Simulation summary

Crystal & Space group & System & Method & Result \\
\hline
Sc4RhPd2In & R-3m & Zn substituting for Pd, 1 in 8 & DFT-r2SCAN & unit-cell edge length a 4.733 angstrom; unit cell dimension c 23.13 angstrom; mean distance between the dopant and its 14 nearest neighbours 3.096 angstrom; atomic volume change ΔΩ/Ω0 0.140 % \\
GeS2 & Fdd2 & Si_{S} center (site 2 of 3), 1 in 24 & DFT-PBEsol & unit-cell edge length a 10.97 angstrom; lattice parameter b 21.99 angstrom; unit cell dimension c 8.325 angstrom; mean distance between the dopant and its 2 nearest neighbours 2.404 angstrom; atomic volume change ΔΩ/Ω0 1.264 % \\
MgCd3Hg2Te6 & C2 & In_{Hg} center (site 2 of 2), 1 in 6 & DFT-r2SCAN & unit-cell edge length a 6.558 angstrom; lattice parameter b 19.71 angstrom; unit cell dimension c 6.573 angstrom; mean distance between the dopant and its 4 nearest neighbours 2.883 angstrom; atomic volume change ΔΩ/Ω0 0.926 % \\
TaFeB & P31m & P_{B} center (6-fold site), 1 in 9 & DFT-PBEsol & unit-cell edge length a 5.928 angstrom; unit cell dimension c 3.218 angstrom; mean distance between the dopant and its 6 nearest neighbours 2.258 angstrom; atomic volume change ΔΩ/Ω0 1.976 % \\